zincblende cadmium telluride, Mo_{i} center | r²SCAN+rVV10 | shortest Mo–Te bond length, q = +3: 3.04 Å | shortest Mo–Te bond length, q = +2: 2.99 Å | shortest Mo–Te bond length, q = +1: 2.88 Å